Crystal  Symmetry  Case  Method  Remark  Isotropic HFC of ⁸⁷Sr [MHz]  ⁸⁷Sr anisotropic hyperfine coupling b (A∥ = a + 2b) [MHz]
baddeleyite (ZrO$_2$)  -  F-Sr pair (F$_{\mathrm{O}}$–Sr$_{\mathrm{Zr}}$), charge 0, spin 1/2, on the O site with 3 Zr at a mean 2.09 Å, about C1 symmetry, nucleus: Sr with 1 F at 2.30 Å and 6 O at 2.32 to 2.48 Å, part of the defect, 2.38 Å from the atom with the most spin  r2SCAN on HSE06 geometries  this charge is never the stable one; the isotropic part lacks core polarization  -22.3  -5.54
o-HfO$_2$  Pca2$_1$, orthorhombic  Sr replacing Hf, charge -1, spin 1/2, about C1 symmetry, nucleus: Sr with 8 O at 2.32 to 3.04 Å, part of the defect, 2.33 Å from the atom with the most spin  DD-PBE0 on HSE06 geometries  this charge is never the stable one; the electron may be partly the host's own; the isotropic part lacks core polarization  -18.7  -7.06